Computed values

Crystal  Symmetry  System  expt.  Method  Result
MnFeBO₄  Pnma, orthorhombic  -  -  r²SCAN+U  K_0 193 GPa
ZrTi3CrMn3Fe4  Cm  (101) surface  -  r²SCAN  surface energy per unit area 2.4 J/m2
SrMnF₆  R3̄, rhombohedral  -  -  the RPA on formation and cohesion (on r²SCAN's orbitals)  RPA cohesive energy 4.16 eV atom⁻¹
Li₇Mn₉Rh₇O₃₂  R3m, rhombohedral  element: Li  -  HSE06  average binding energy per Li atom 4.82 eV; V_avg for 100% Li extraction 4.82 V; relative volume increase over the lattice with all lithium extracted -0.1 %; calculated bandgap after full lithium extraction 1.36 eV
Fe₃AlO₆  Pna2₁, orthorhombic  -  -  r²SCAN+U  magnetization M 0.5 μB/atom
V₄CuGa₃  P4̄m2, tetragonal  -  -  r²SCAN  maximum magnetic moment on an individual atom 1.33 μB; net magnetization 0.00 T; magnitude of the spin polarization at the Fermi level 0.00 %; energy change from FM to the most stable non-FM ordering -81.7 meV per magnetic atom
V₂Mn₃C₃  R3̄m, rhombohedral  no spin  -  r²SCAN  average volume per atom 9 Å^3/atom
Na₈TiO₆  I4̄, tetragonal  -  -  r²SCAN  magnetization M 0.0 μB/atom
PbMnZrO5  P42/nmc  -  -  r²SCAN+U+rVV10  maximum magnetic moment on an individual atom 2.56 μB; net magnetization 0.00 T; energy change from FM to the most stable non-FM ordering -22 meV per magnetic atom
GaRuO₃  P3̄m1, trigonal  -  -  r²SCAN  net magnetization 0.00 T; magnitude of the spin polarization at the Fermi level 0.00 %
NiFe₂Cl₆  P3̄m1, trigonal  -  -  r²SCAN+U+rVV10  mass density 3.37 g/cm³; decomposition energy (negative if stable) 2 meV per atom
NiMnO₃  Pnna, orthorhombic  -  -  r²SCAN+U  shear modulus μ 83 GPa; Young modulus 210 GPa
Hf₂Si(110) surface  Pnma, orthorhombic  -  -  r²SCAN  vacuum work function 3.9 eV
GdFe₃Si₂  P6/mmm, hexagonal  double counting: fixed, kelvin: 600  -  r²SCAN+DMFT at 600 K with a fixed double counting, paramagnetic  band gap of the paramagnetic state from DMFT 0.0 eV
MgSi₃  P2₁/m, monoclinic  -  -  r²SCAN  average volume per atom 20 Å^3/atom
FeSi-type RhSi  -  -  -  r²SCAN  shear modulus μ 95 GPa; Young modulus 253 GPa
Ni₂SeS  P6̄m2, hexagonal  -  -  r²SCAN+rVV10  maximum magnetic moment on an individual atom 1.16 μB; net magnetization 0.00 T; energy change from FM to the most stable non-FM ordering -213 meV per magnetic atom
Mn₄Fe₃S₇  Pmmn, orthorhombic  -  -  r²SCAN  magnetization M 0.0 μB/atom
Sc2AlN3  Pmn21  -  -  r²SCAN  ΔE_f -1.8 eV atom⁻¹
NaNbO₃  Fd3̄m, cubic  -  NaNbO3 (Pbcm): band gap 3.4 eV (approximate typical value)  DD-r²SCANH with spin-orbit coupling  calculated band gap 4.9 eV
ScMn₃Si  Fm3̄m, cubic  -  -  r²SCAN  average volume per atom 15 Å^3/atom
Li₂AcV₂O₆  P4/mmm, tetragonal  double counting: following, bands: pbesol, kelvin: 600  -  PBEsol+DMFT at 600 K  magnetic-ion character at the poorer band edge in DMFT, set to 0 if gapless or if a wide band determines the gap 0.00 %
Rh2FeSb  I4/mmm  -  -  the RPA on formation and cohesion (on r²SCAN's orbitals)  RPA cohesive energy 4.87 eV atom⁻¹; formation energy from exact exchange plus RPA correlation (EXX+RPA) -0.31 eV atom⁻¹
Fe2SnGe  P21  -  -  r²SCAN  average volume per atom 15 Å^3/atom
AlMo₂N₅  P1̄, triclinic  -  -  r²SCAN  average volume per atom 14 Å^3/atom
AuIrSe₄  P2/m, monoclinic  no spin  -  r²SCAN+rVV10  shear modulus μ 40.8 GPa; Young modulus 99.8 GPa
CuRuO₅  I4/mmm, tetragonal  -  -  r²SCAN+rVV10  magnetization M 0.0 μB/atom
CaPb₃OSe₃(221) surface  P4/mmm, tetragonal  -  -  r²SCAN+rVV10  surface energy per unit area 0.2 J/m2
K8Sr8Zr3Ti5Ru8O48  R3m  -  -  r²SCAN  magnetization M 0.0 μB/atom
Mo₅O₁₄Cl₂  Cm, monoclinic  -  -  r²SCAN  shear modulus μ 21 GPa; Young modulus 50 GPa
Nb₂PdSn₂  Pma2, orthorhombic  -  -  r²SCAN  ΔE_f -0.3 eV atom⁻¹
Ti₄Co₂Pd₃Sn₄(101) surface  P4₂/nmc, tetragonal  -  -  r²SCAN  vacuum work function 4.3 eV